First-principles data

* gas-phase dissociative ionization e⁻ + ZrCp2Me → ZrCp2 + CH3⁺ + 2 e⁻: r2SCAN-D4//ωB97X-D3(BJ) (remark: not checked against measurements) thermodynamic threshold (T = 0 K) 12.83 eV
* gas-phase dissociative electron attachment e⁻ + TiCl3(NEtMe) → TiCl2(NEtMe)⁻ + Cl: B2GP-PLYP-D3(BJ)//ωB97X-D3(BJ) (remark: not checked against measurements) thermodynamic threshold (T = 0 K) 3.25 eV